1. amorphous InGaZnO4, O atom (bonded to 1 In and 2 Ga; 2.92 Å from the defect) at an O vacancy holding one H (charge +1; as H on metal; the missing O was bonded to 1 In and 3 Zn; nearest metals Zn at 1.8 Å, Zn at 2.0 Å, In at 2.2 Å, Zn at 2.6 Å and Ga at 3.3 Å): LAK on r2SCAN geometries (remark: such values missed their lab check; a learned potential made the glass) nuclear quadrupole coupling constant C_Q of ¹⁷O 4.59 MHz